Calculated properties

- bare Cu(111), bis(cyclopentadienyl)cobalt adsorbed on a full inhibitor layer of butanethiol (bound by BuSH → C4H9S* + ½ H2; 6.1 per nm²), less one molecule per cell,, 1.48 nm² cell: optB88-vdW//r2SCAN+rVV10 (remark: not checked against measurements) ΔE<sub>ads</sub> for the molecularly adsorbed state (negative = stable) -0.70 eV
- bare tungsten(110), Mo(CO)6 adsorbed on a full inhibitor layer of benzenethiol (bound by PhSH → C6H5* + S* + ½ H2; 2.0 per nm²), 1.48 nm² cell: r2SCAN+rVV10 (remark: not checked against measurements) ΔE<sub>ads</sub> for the molecularly adsorbed state (negative = stable) -0.61 eV
- dried amorphous SiO2, with strained, exposed Si and 1.4 free OH per nm², SiH4 adsorbed, 1.45 nm² cell: r2SCAN+rVV10 (remark: not checked against measurements; one patch of a glass that a learned potential made; the slab has a lower form) ΔE<sub>ads</sub> for the molecularly adsorbed state (negative = stable) -0.31 eV
- bare ruthenium(0001), tricarbonyl(1,3-cyclohexadiene)ruthenium adsorbed on a full inhibitor layer of acetylacetone (enol) (bound by Hacac → C5H7O2* + ½ H2; 2.5 per nm²), 1.57 nm² cell: optB88-vdW//r2SCAN+rVV10 (remark: not checked against measurements) ΔE<sub>ads</sub> for the molecularly adsorbed state (negative = stable) -0.91 eV
- amorphous HfO<sub>2</sub> with 6.7×10¹⁴ OH/cm², diethyl sulfide adsorbed, 1.19 nm² cell: ωB97M-V//r2SCAN+rVV10 (remark: not checked against measurements; one patch of a glass that a learned potential made) ΔE<sub>ads</sub> for the molecularly adsorbed state (negative = stable) -1.28 eV
- amorphous Si3N4 with 4.3 NH2 and 4.3 NH per nm², carrying the product of N-H* + MoCl5 → N-MoCl4* + HCl, H2 adsorbed, 1.16 nm² cell: rev-vdW-DF2//r2SCAN+rVV10 (remark: not checked against measurements; one patch of a glass that a learned potential made; the precursor's own reaction is doubtful; the slab has a lower form) ΔE<sub>ads</sub> for the molecularly adsorbed state (negative = stable) -0.08 eV
- Cl-passivated Si(100)-2×1 with each dimer atom bonded to one Cl, SiH4 adsorbed, 1.18 nm² cell: ωB97M-V//r2SCAN+rVV10 (remark: not checked against measurements) ΔE<sub>ads</sub> for the molecularly adsorbed state (negative = stable) -0.15 eV
- bare molybdenum(110), tricarbonyl(cycloheptatriene)molybdenum adsorbed on a full inhibitor layer of (dimethylamino)trimethylsilane (bound by SiMe3(NMe2) → SiC5H14N* + ½ H2; 2.0 per nm²), less one molecule per cell,, 1.54 nm² cell: optB88-vdW//r2SCAN+rVV10 (remark: not checked against measurements; the adsorbed molecule has taken so much charge that it has all but reacted) ΔE<sub>ads</sub> for the molecularly adsorbed state (negative = stable) -5.01 eV